Computed values

Task: estimate the DFT-HSE06 result for Lu on Hf's site next to Ti on Hf's site in monoclinic HfO2 (space group P21/c) (in its lowest form at each charge) (remark: the supercell may bias an open shell's anisotropy; not checked against measurements).
Answer: E_f(strained) − E_f(unstrained) for q = +1 at EF = E_VBM, hydrostatic ΔV/V0 = -1.5% -6 meV, E_f(strained) − E_f(unstrained) for q = +1 at EF = E_VBM, hydrostatic ΔV/V0 = +1.5% -21 meV, formation energy at -2% (001) biaxial strain relative to the unstrained crystal, charge state +1, Fermi level at the valence band maximum 30 meV, formation energy at +2% (001) biaxial strain relative to the unstrained crystal, charge state +1, Fermi level at the valence band maximum -123 meV, change in defect formation energy at -1% strain under uniaxial stress along [100], charge state +1, Fermi level at the VBM 13 meV and change in defect formation energy at +1% strain under uniaxial stress along [100], charge state +1, Fermi level at the VBM -24 meV

Task: estimate the DFT-r2SCAN result for beryllium incorporated on the gallium sublattice paired with an interstitial lithium atom in α-GaN (charge 0, atom: Li with 5 N at 1.88 to 2.29 Å, 1 Be at 2.10 Å and 5 Ga at 2.27 to 2.61 Å, part of the defect).
Answer: net Bader charge on Li in the ground state 0.81 e

Q: What does optB88-vdW on rev-vdW-DF2 geometries give for an ordered monolayer of the amine C4H11N (R-NH2 → RNH2*, R = butyl) on clean Ni(111) single-crystal surface (1-molecule cell, 3.85 molecules/nm²) (remark: not checked against measurements; noisy by about 0.05 eV)?
A: The work function of the bare surface is 5.39 eV.

Task: estimate the ωB97X-D3(BJ) result for gaseous NbF5(NMe3)⁺ (doublet, in loosely held pieces, cation of: pentafluoro(trimethylamine)niobium).
Answer: d_min(Nb–F) 1.824 Å and r(Nb-N) 4.689 Å

Q: What does r2SCAN+rVV10 give for one Cl2 molecule in amorphous SiO2 with one OH group to six Si (modelled as Si36O75H6) (at one cell's bottleneck, in a ring of 8 Si and 8 O atoms, centred 0.69 Å from the nearest atom of the undisturbed glass, closest contact Cl to H 2.17 Å, at the transition state) (remark: the glass is a bond-switching model; a lower path may be missing)?
A: The largest harmonic wavenumber of the guest species with the host immobilized is 530 cm⁻¹, the 2nd highest harmonic frequency from the guest-only partial Hessian is 230 cm⁻¹, the 3rd highest harmonic frequency of the guest (host atoms fixed) is 210 cm⁻¹, the harmonic vibrational frequency of the guest's 4th highest mode with the glass atoms frozen is 180 cm⁻¹ and the harmonic vibrational frequency of the guest's 5th highest mode with the glass atoms frozen is 150 cm⁻¹.

Q: What does HSE06-D3(BJ)//r2SCAN+rVV10 give for the reaction Ca(PMe3)* + 2 F* → Ca vacancy + CaF2(PMe3)(g) at a top Ca atom (originally bonded to 7 F) on (111) surface of CaF2 (simulation cell with a 1.52 nm² cross-section parallel to the surface) (remark: not checked against measurements)?
A: The etch product desorption energy is 6.33 eV.

Q: What does DD-r2SCAN give for cobalt incorporated on the germanium sublattice in rutile GeO2 (spin-polarized, total moment 2 μB at charge state -1 and 3 μB at charge state -2, not the lowest-energy structure but a metastable one at charge state -1) (remark: a lower electronic state was found; such values missed their lab check)?
A: The emission linewidth at 0 K for hole capture by the -2 charge state is 0.65 eV.

Q: What does HSE06 (relaxed in HSE06) give for self-trapped holes (a peroxide at charge +2) in amorphous In-Ga-Zn oxide (In:Ga:Zn = 2:3:1) (remark: a learned potential made the glass; not checked against measurements, and a related check on crystals missed)?
A: The std. dev. of the (+2/0) CTL over VBM sites is 0.25 eV and the standard deviation of the (+2/0) charge transition level above the VBM, across sites at the top of the valence band is 0.18 eV.

Task: estimate the rev-vdW-DF2 result for the reaction Mo(CH2CHCH2)Cp(CO)2* + O* → Mo(CH2CHCH2)Cp(CO)* + CO2* on Mo(110) precovered with 4.6 O per nm² (1.75 nm² of surface per periodic cell) (remark: the barrier may be too high, as the path starts above the reactants' lowest state).
Answer: r(Mo···C) of the scissile bond in the transition structure 4.78 Å, C–O distance in the transition state, forming bond 1.72 Å, ν_imag of the transition state (magnitude, slab frozen) 371 cm⁻¹, net Bader charge of the adsorbate at the transition state -3.04 e and zero-point energy correction to the forward activation energy -0.02 eV

Q: What does ωB97M-V//ωB97X-D3(BJ) give for gaseous PtCl(tmeda) (name: chloro(tetramethylethylenediamine)platinum) (remark: not checked against measurements)?
A: The EA_ad (rearranged anion structure) is 0.94 eV.

Task: estimate the harmonic transition-state theory on RPBE//rev-vdW-DF2 result for the surface reaction CH2CHNCCH2_ads → CH2CNCCH2_ads + H_ads on CoSi2(110), Co/Si termination (remark: the surface itself rearranges).
Answer: log₁₀ of the forward rate constant kf (s⁻¹) at 200 °C 6.0, log₁₀ of the forward rate constant kf (s⁻¹) at 300 °C 7.4 and log₁₀ of the forward rate constant kf (s⁻¹) at 400 °C 8.4

Task: estimate the r2SCAN+rVV10 result for tetragonal (P42/nmc) Hf0.25Zr0.75O2 doped with 3.12 at.% Si (cation basis) (zero pressure, one Zr24Hf7SiO64 SQS) (remark: not checked against measurements).
Answer: arithmetic mean of the Voigt and Reuss bulk moduli 188 GPa and Hill shear modulus, GH 55 GPa

Q: What does DFT-r2SCAN give for a non-defective Hf-O bond near the HfO2-on-Ge(001) interface (1.8 Å into the amorphous HfO2 from interface 1, the upper (001) face of Ge against HfO2, total charge 0, reaction: Hf-O + H2 → Hf-H + H-O) (remark: one path at one site in one model; an end point may not be fully relaxed; not checked against measurements)?
A: The ΔE_rxn is 1.05 eV.

Task: estimate the optB88-vdW//rev-vdW-DF2 result for the reaction H2O* → OH* + H* on Si-terminated HfSi(210) (axes b < c < a) (remark: not checked against measurements).
Answer: surface reaction energy ΔE, each adsorbate in its own cell -0.60 eV

Task: estimate the dielectric-dependent r2SCAN hybrid on r2SCAN geometries result for substitutional Si on the As site at the As core of the undissociated 60° dislocation in GaAs (gallium arsenide) (space group F-43m) (Burgers vector 1/2⟨110⟩, line along ⟨110⟩, glide plane (111), core structure: glide set, with a 5/7 ring and a single period, one defect per 16.0 Å of line) (remark: the same calculation in r2SCAN missed its lab check in Si; includes the potential of a charged line, which depends on the cell).
Answer: dislocation binding energy with the Fermi level at the middle of the band gap, positive if attractive, defect charge -1 in the bulk and +1 at the dislocation core 0.75 eV

Task: estimate the DFT-r2SCAN result for a Ge-centred dangling bond with O₂Ge back-bonds near the interface of GeO2 on Ge(001), model #2 (1.1 Å into the amorphous GeO2 from interface 1, total charge 0, reaction: Ge-H + HF → Ge-F + H2) (remark: one path at one site in one model; not checked against measurements).
Answer: activation barrier in the forward direction 1.57 eV, reverse energy barrier 1.25 eV and ΔE_rxn 0.32 eV